{"compound": "trigonal tantalum diboride", "space_group": "P-3m1", "system": "Lu dopant on a Ta site (Lu_Ta), 1 in 18", "method": "r²SCAN+SOC", "remark": "doubtful", "ΔE_sub [eV]": -1.27}
{"compound": "rhombohedral Bi1 Ca2 I1", "space_group": "R-3m", "system": "Te dopant on an I site (Te_I), 1 in 7", "method": "DFT (r2SCAN)", "lattice parameter a [Å]": 4.633, "unit-cell parameter c [Å]": 22.88, "average distance from the impurity site to the 6 nearest atoms [Å]": 3.285, "volume change per atom [%]": -1.704}
{"compound": "trigonal Cu3 Ni2 Pt1(11-20) slab", "space_group": "P3m1", "system": "7.8 Å film", "method": "HISS", "largest single-site spin moment (m_max) [Bohr magnetons]": 1.002}
{"compound": "monoclinic Pd3 Si4", "space_group": "C2/m", "method": "DFT (r2SCAN)", "lattice parameter a [Å]": 11.95, "b-axis lattice constant [Å]": 3.672, "unit-cell parameter c [Å]": 5.052, "density [g cm⁻³]": 6.495, "average nearest-neighbor distance [Å]": 2.438, "lattice parameter β (conventional cell) [°]": 95.57}
{"compound": "rhombohedral Sb2 Sn1 Te4", "space_group": "R-3m", "system": "Hf dopant on a Sn site (Hf_Sn), 1 in 4", "method": "hybrid DFT (HSE06)", "calculated widest gap in the density of states around E_F [eV]": 0.582, "calculated ε(lowest unoccupied) − ε(highest occupied) [eV]": 0.000}
{"compound": "monoclinic Ag1 Bi2 F1 O3", "space_group": "P21/m", "system": "Pb dopant on an Ag site (Pb_Ag), 1 in 4", "method": "DFT (LDA)", "remark": "doubtful: it includes the strain energy of another functional's geometry", "ΔE_sub [eV]": -0.16}
{"compound": "tetragonal Co4 Ir3 Pt1(110) slab", "space_group": "P4mm", "system": "7.5 Å film", "method": "hybrid DFT (HSE06)", "DOS within ~0.2 eV of E_F [states/eV per atom]": 0.502, "DOS spin polarization near E_F [%]": -19.95, "largest single-site spin moment (m_max) [Bohr magnetons]": 2.380}
{"compound": "chalcopyrite zinc silicon diarsenide", "system": "Cd dopant on a Zn site (Cd_Zn), 1 in 8", "method": "DFT (PBEsol)", "ΔE_sub [eV]": 0.43}